{"formula": "cubic Laves phase MgCu2", "xc": "DFT (r2SCAN)", "second-order elastic constant C33 [GPa]": 145, "second-order elastic constant C44 [GPa]": 48.2, "second-order elastic constant C66 [GPa]": 48.2, "experiment": "C44 = 42.3 GPa"}
{"formula": "rhombohedral GeTe", "xc": "BLYP", "second-order elastic constant C33 [GPa]": 6.3, "second-order elastic constant C44 [GPa]": 6.0, "second-order elastic constant C66 [GPa]": 18.8}